DFT results

crystal; space group; system; functional; result
Pd9Ni2Au; P4/mmm; -; r2SCAN; "mean density of states in a window of roughly ±0.4 eV centred on E_F 1.147 states/eV per atom; spin polarization near the Fermi level -50.31 %; highest spin magnetic moment among all atomic sites 1.104 μ_B"
YRu₂GeP; I4mm; neutral Ge vacancy (V_{Ge}), calculated in a cell of 25 atoms; r2SCAN; mean density of states in a window of roughly ±0.4 eV centred on E_F 0.538 states/eV per atom